When the (110) surface of Pt3Ag7 (Pmm2) (6.9 Å film) is calculated with vdW-DF-cx, the N(E) within ~0.2 eV of EF is 0.620 states/eV per atom.
We ran hybrid DFT (HSE06) on a Zr6C5O(0 1 0) slab (C2/m) (4.9 Å thick film) and found that its N(E) within ~0.2 eV of EF is 0.348 states/eV per atom.
We ran SOGGA on a TaNb2Co9(0001) slab (R-3m) (18.5 Å thick film) and found that its N(E) within ~0.2 eV of EF is 0.953 states/eV per atom, its spin polarization near the Fermi level is -22.89 % and its maximum local spin moment is 1.038 Bohr magnetons.
When ZrIrNiAl (F-43m) is calculated with DFT (r2SCAN), the N(E) within ~0.2 eV of EF is 0.621 states/eV per atom and the mean Fermi velocity ⟨vF⟩ is 4.178 10⁵ m/s.
We ran DFT-PBEsol on a (001)-oriented slab of YAuSi (≈12-Å-thick layer, indices in the ordered crystal's lattice basis) and found that its N(E) within ~0.2 eV of EF is 0.613 states/eV per atom.
When the (110) surface of RuPt4Pd (P4/mmm) (7.7 Å film) is calculated with DFT-PBEsol, the N(E) within ~0.2 eV of EF is 1.439 states/eV per atom.
We ran DFT (r2SCAN) on Au3AgZn4 (R-3m) and found that its N(E) within ~0.2 eV of EF is 0.230 states/eV per atom.
We ran AM05 on a Ta6W5Ru(0 0 1) slab (Immm) (20.3 Å thick film) (remark: doubtful) and found that its N(E) within ~0.2 eV of EF is 0.617 states/eV per atom.